Calculated properties

1. Ti₂NbSn in Ama2, (110) surface, d_slab = 4.3 Å: PET-OMat-S (machine-learned potential) surface energy 1.5 J/m²
2. CuPd₆AuSn₄ in P3̄m1, (101̄0) surface, d_slab = 11.7 Å: hybrid DFT (HSE06) (remark: doubtful: it includes the strain energy of another functional's geometry) surface energy 1.1 J/m²
3. LiO in P6̄m2, (112̄0) surface, d_slab = 4.7 Å: DFT (r2SCAN) surface energy 1.1 J/m²
4. YRhGa in Pnma, (010) surface, d_slab = 4.3 Å: hybrid DFT (HSE06) (remark: doubtful: it includes the strain energy of another functional's geometry) surface energy 1.4 J/m²
5. Pt₂AuGa₂ in P4/mbm, (100) surface, d_slab = 3.7 Å: PET-MAD-S 1.6 (machine-learned potential) surface energy 1.5 J/m²
6. BaMgPt₂Al in I4̄m2, (100) surface, d_slab = 6.4 Å: hybrid DFT (HSE06) (remark: doubtful: it includes the strain energy of another functional's geometry) surface energy 0.9 J/m²
7. CrMnSb₂O₈ in Cmmm, (100) surface, d_slab = 9.6 Å: hybrid DFT (HSE06) (remark: not the ground state; doubtful: it includes the strain energy of another functional's geometry) surface energy 2.1 J/m²
8. Y2SiSe in R-3m, (10-10) surface, 3.5 Å film: r2SCAN+D3(BJ) surface energy 1.5 J/m²